Computed values

r2SCAN predicts that a substitutional B impurity neighboring a substitutional S impurity (B_Si–S_Si) in diamond cubic silicon (spin magnetic moments of 0 and 1 μB in charge states +1 and 0, respectively) (remark: from an extrapolated curve; such barriers missed their lab check, and real ones can be far lower) has a classical hole capture barrier at charge 0 from the configuration coordinate diagram of 1.43 eV.
HISS predicts that substitutional S on the O site (S_O) in HZO (HfZrO4) (#7) (at an O site coordinated by 2 Hf and 2 Zr (mean distance 2.19 Å), magnetic moment 0 μB in charge state +6 and 1 μB in charge state +5) (remark: it has rearranged away from the named sites; one charge is never the lowest (negative U); an unsure charge correction; the carrier moves to other atoms on the way, and a lower barrier may exist; a lower structure may be missing; such barriers missed their lab check, and real ones can be far lower) has an Eb,n (classical, CC diagram, q = +6 before capture) of 0.88 eV and a Marcus electron-capture barrier, q = +6 of 0.03 eV.